[DFT (PBE)] SrCdGeTe4, slab model of the (100) surface, about 13 Å thick (on the ordered crystal's own axes), with Se for the outermost Te: ionization potential = 5.4 eV
[DFT (PBEsol)] RuCoGa2(110) [P4/mmm, no. 123], 4.1 Å film: surface energy = 2.0 J/m2
[r2SCAN meta-GGA] cuprite copper(I) oxide, Zn dopant on a Cu site, 1 in 32: lattice constant a = 4.260 Å, mean distance from the doped site to its 2 nearest neighbours = 1.922 Å, change in volume per atom = 0.810 %
[DFT (PBEsol)] GeScBiSe2Te2 [Pmm2, no. 25] (remark: doubtful): density of states within about 0.4 eV of the Fermi level = 0.137 states/eV per atom
[DFT (PBE)] TaNb3C3 [R3m, no. 160], under +1.5% of biaxial strain in the (0001) plane (on the ordered crystal's own axes): density of states within about 0.4 eV of the Fermi level = 0.405 states/eV per atom
[r²SCAN+rVV10] lanthanum hexaboride [Pm-3m, no. 221], Al dopant on a B site, 1 in 24: density of states within about 0.4 eV of the Fermi level = 0.129 states/eV per atom
[DFT (PBEsol)] CoNiGeSi(010) [Pmc21, no. 26], 11.6 Å film: density of states within about 0.2 eV of the Fermi level = 0.363 states/eV per atom
[PBE+D3] corundum-type gallium(III) oxide(0001), 9.0 Å film: electron affinity = 4.1 eV [observed: Ga2O3 (β): electron affinity = 4 eV (bulk)]